Simulation summary

[HSEsol] PtCoFe(110) surface in No. 107, 9.5-Å-thick slab: magnetization M = 1.92 μ_B/atom
[r²SCAN+SOC] InFe2Nb(110) surface in No. 225, 4.3-Å-thick slab: magnetization M = 1.06 μ_B/atom
[PBEsol] wolframite-type WNiO4(010) surface, 11.2-Å-thick slab (remark: not the ground state): magnetization M = 0.33 μ_B/atom
[PBEsol] MoHfO4 in No. 65: magnetization M = 0.33 μ_B/atom